intermediate in the aqueous cleavage of the Si-O bond of SiF-O at a corner of the cube Si8O12, whose other corners bear H (a cluster model of SiO2) by water, 3 further explicit waters, in pure water, associative path; at this point: adduct by B3LYP-D4/C-PCM → Si–O distance to the leaving group 1.692 Å